KRbAg2O4 (space group Amm2), P = 2.5 GPa by PBEsol => volume 17.8 A^3/atom